| Compound | Space group | Functional | Bulk elastic modulus [GPa] |
|---|---|---|---|
| AcCoSi3 | I4mm, #107 | r2SCAN | 112 |
| ScInAl2O6 | Pna21, #33 | r2SCAN | 166 |
| NaSc8(NH)(NH2)3F20 | Pm, #6 | r2SCAN | 33 |
| SrGe6N8 | Imm2 | r2SCAN | 119 |
| Si2O3S2 | C2/c, #15 | r2SCAN | 27 |
| KCu3Se2 | P-3m1, #164 | r2SCAN | 20 |
| Ba2TeO5 | Pnma, #62 | r2SCAN | 90 |
| K2PbCdSe4 | I-42m, #121 | r2SCAN+rVV10 | 25 |